Computed values

ZnO(11-20) [P6_3mc]/MgGeP2(100) [I-42d] by r2SCAN+rVV10 -> work of separation (WoS) 1.39 J m⁻², shortest nearest-neighbor distance across the interface 1.66 angstrom, interface dipole barrier -0.300 eV
CuBr(110) [F-43m]/Sr3Sn2O7(100) [Cmcm] interface, coincidence cell 2 by r2SCAN+rVV10 with HSE06 band edges -> valence band offset (CuBr relative to Sr3Sn2O7) 1.59 eV, conduction band offset (CuBr relative to Sr3Sn2O7) -0.356 eV
ordered Mg0.5Cd0.5O [R-3m, rhombohedral] by r²SCAN -> magnetization M 0.00 μ_B/atom
a-Hf0.8Al0.2O1.16N0.5 in contact with 4H-SiC by dielectric-dependent PBE0 (remark: a learned potential made the glass) -> calculated E_g,ins 4.32 eV
YSe(100) [Fm-3m]/Al5C3N(0001) [P6_3/mmc] by r2SCAN+rVV10 -> shortest nearest-neighbor distance across the interface 2.83 angstrom, interface dipole barrier 0.137 eV
GaAs–Al0.25Ga0.75As heterointerface on a (001) GaAs0.25P0.75 substrate by HSE06 + SOC -> conduction band offset (Al0.25Ga0.75As relative to GaAs) 0.0598 eV, valence band offset (GaAs relative to Al0.25Ga0.75As) 0.159 eV, calculated bandgap of GaAs 1.44 eV, calculated bandgap of Al0.25Ga0.75As 1.66 eV [observed: the interface of GaAs with Al0.25Ga0.75As: conduction band offset 0.2 eV (in size, approximate composition), valence band offset 0.1 eV (in size, approximate composition)]
WC-terminated ζ-Fe2N-type W2C(110)–Cu3Au(111) interface by r2SCAN+rVV10 -> interfacial cleavage energy 3.35 J m⁻², metal–substrate work of adhesion W_a (not exceeding 2σ_metal) 3.26 J m⁻², Young's contact angle 0 °, equilibrium interfacial distance d_0 1.49 angstrom
BiO2(001) [C2/c]/BiVO4(110) [C2/c] interface, coincidence cell 2 by r2SCAN+rVV10 with HSE06 band edges -> valence band offset (BiO2 relative to BiVO4) -0.481 eV, conduction band offset (BiO2 relative to BiVO4) -1.31 eV